First-principles data

Crystal & Symmetry & Case & Theory & Remark & Energy of formation [eV/atom] & experimental value \\
\hline
Ge1 Sb4 Se8 Sn1 & Cm & - & PBE+D3(BJ) & - & -0.29 & - \\
gadolinium aluminate & R$\bar{3}$c & - & PBE & - & -3.27 & GdAlO3 (perovskite, Pnma): formation enthalpy -1785 kJ/mol (298 K) \\
Bi2 Ge1 Se1 Te3 & R3m & - & LAK & doubtful: it includes the strain energy of another functional's geometry & -0.12 & - \\
niobium diselenide & P6$_3$/mmc & - & LDA & - & -0.90 & - \\
Ge1 O4 Zr1 & Cmmm & - & r2SCAN & - & -2.71 & - \\
Pt1 S8 Ta3 & - & 2D sheet & PBE & - & -0.78 & - \\
Au2 Pd1 & I4/mmm & - & PBE & - & -0.07 & - \\
Ga1 O3 Sc1 & Cm & - & MACE-MPA-0+D3(BJ) (machine-learned potential) & - & -2.84 & - \\
Hf4 S7 Se1 & - & 2D sheet & PBEsol & - & -1.58 & - \\
TiMo2ReS8 & Pmm2 & - & PBE+D3(BJ) & - & -0.93 & - \\
PtRu2GaAl2 & Cmmm & - & LDA & doubtful: it includes the strain energy of another functional's geometry & -0.71 & - \\
Mo2 Se7 Te1 W2 & Pm & - & LDA & doubtful: it includes the strain energy of another functional's geometry & -0.59 & - \\
As3 Ga1 In2 & P3m1 & - & PBEsol & - & -0.22 & - \\
1T-hafnium disulfide & P$\bar{3}$m1 & 2D sheet, 1-layer & SevenNet-0+D3(BJ) (machine-learned potential) & - & -1.59 & - \\
Ge1 Sb1 Sc1 Te4 & R3m & 2D sheet, 1-layer & RPBE & doubtful: it includes the strain energy of another functional's geometry & -0.29 & - \\
InGa5P3Sb3 & Cm & - & WC & - & -0.19 & - \\
Cd2 Hg1 Se1 Te2 & P3m1 & - & LDA & doubtful: it includes the strain energy of another functional's geometry & -0.32 & - \\
B2 Co1 Fe1 & Pmn2$_1$ & - & PBEsol & - & -0.45 & - \\
Al5 N6 Y1 & P2/m & - & r2SCAN & - & -1.39 & - \\
B2 N1 P1 & R3m & - & PBEsol & doubtful: it includes the strain energy of another functional's geometry & -0.35 & - \\
Cd2Zn2SeTe3 & Pmm2 & - & WC & - & -0.35 & - \\
NaAlGe & P4/nmm & - & PBE & doubtful: it includes the strain energy of another functional's geometry & -0.20 & - \\
θ-alumina & C2/m & - & PBE+D4 & doubtful: it includes the strain energy of another functional's geometry & -3.11 & Al2O3 (phase not stated): formation enthalpy -1669.8 kJ/mol (298 K) \\
TiTa2Co9 & P3m1 & - & PBE & doubtful: it includes the strain energy of another functional's geometry & -0.13 & - \\
C6 Ta3 V2 W1 & P$\bar{6}$ & - & PET-OMAD-S (machine-learned potential) & - & -0.06 & - \\
Mn2Fe5Co & C2/m & - & PBEsol & - & 0.06 & - \\
Ge1 Ni2 Si1 & P2$_1$/m & - & PBEsol & - & -0.48 & - \\
Al1 In1 N6 Sc2 Y2 & P2/m & - & MACE-MPA-0 (machine-learned potential) & - & -1.25 & - \\
Cd3F2BrCl3 & Fmm2 & - & PBEsol+D3(BJ) & - & -1.34 & - \\
bismuth disulfide & C2/m & - & PET-MAD-S 1.6 (machine-learned potential) & - & -0.37 & - \\
Bi2 Ge1 Te4 & R$\bar{3}$m & 2D sheet, 1-layer & LDA & doubtful: it includes the strain energy of another functional's geometry & -0.13 & - \\
Fe2 Mn1 & P$\bar{3}$m1 & - & PET-OMat-S (machine-learned potential) & - & 0.06 & - \\